Computed values

PBE0 predicts that Al$_{2}$Ga$_{3}$P$_{5}$ [I-4m2] has a computed band gap of 2.92 eV. PW91 gives SnSiO4 [Cmmm] a computed band gap of 1.94 eV. HSE06@PBE predicts that BiLi$_{2}$NbO$_{6}$ [R3] has a computed band gap of 3.08 eV. HSE06 gives Ga6P5As [P3m1] (on the lattice of In6P5As) a computed band gap of 0.15 eV.